Calculated properties

When the Ti4Mo3 (10-11) surface (space group R-3m, No. 166) (11.3 Å thick film) is calculated with vdW-DF3-opt1, the near-Fermi-level density of states (DOS, window half-width ≈ 0.2 eV) is 1.559 states/eV per atom.
When TiIrZnGa (space group F-43m, No. 216) is calculated with WC (remark: doubtful: it includes the strain energy of another functional's geometry), the E_form is -0.52 eV per atom.
When a neutral v(Nb) center (6-fold site) in LaLuNb2O8 (space group P2, No. 3) (24 atoms per supercell) is calculated with DSH (remark: doubtful), the calculated largest energy gap near the Fermi level is 1.872 eV.
We ran DFT-r2SCAN on Y4ZnSe3 (space group I4/mmm, No. 139) and found that its near-Fermi-level density of states (DOS, window half-width ≈ 0.4 eV) is 0.441 states/eV per atom.